[r2SCAN+rVV10] orthorhombic Ag3Sn(001)/orthorhombic ScAlO3(110) junction: shortest distance across = 2.22 Å, interface dipole = 0.715 eV
[r2SCAN+rVV10] Sb(01-12)/MoTe2 monolayer: unrelaxed work of separation = 0.387 J/m², spacing = 3.46 Å, work function of the contact = 4.25 eV, change of vacuum level on adding the sheet = 0.0591 eV
[r2SCAN+rVV10 with HSE06 band edges] P21/c LaTaO4(001) on Pm-3m SrTiO3(110), fit 2: valence offset (film less substrate) = 0.683 eV, conduction offset (film less substrate) = 2.35 eV
[r2SCAN+rVV10 with HSE06 band edges] R-3c GaF3(01-12) on R-3c InBO3(10-11): valence offset (film less substrate) = -3.28 eV, conduction offset (film less substrate) = -0.275 eV
[r2SCAN+rVV10] Fm-3m Pt(100) on F-43m DyNiSb(100): shortest distance across = 2.45 Å, interface dipole = 2.15 eV
[r2SCAN+rVV10] cubic BaZrO3(100)/tetragonal Ba2PbO4(001) junction: work of separation = 2.69 J/m², shortest distance across = 2.06 Å, interface dipole = 1.32 eV
[r2SCAN+rVV10] tetragonal SrS2(001)/cubic Ge(100) junction, fit 2: work of separation = 1.74 J/m², shortest distance across = 2.17 Å, interface dipole = 1.05 eV
[r2SCAN with hybrid band edges] 4H-SiC covered by TaO1.82N0.45 (remark: a learned potential made the glass): hole barrier = 1.09 eV